{"compound": "Y₂Zn₃", "space_group": "Fdd2, No. 43", "method": "DFT (r2SCAN)", "EFG tensor eigenvalue Vzz for Y [×10²¹ V/m²]": 2.18, "Y-site field-gradient asymmetry parameter": 0.75}
{"compound": "CuAs7PS7Br", "space_group": "P21/c", "method": "r2SCAN+rVV10", "EFG tensor eigenvalue Vzz for Br [×10²¹ V/m²]": 11.8, "Br-site field-gradient asymmetry parameter": 0.26, "Br quadrupolar coupling magnitude [MHz]": 88.2, "highest nuclear quadrupole resonance frequency of bromine [MHz]": 44.6}